TiNbTa8Mo2 (P-1) by LDA (remark: doubtful: it includes the strain energy of another functional's geometry) => mixing enthalpy with respect to C2/m NbTa4Mo and C2/m TiTa4Mo 1.684 meV per atom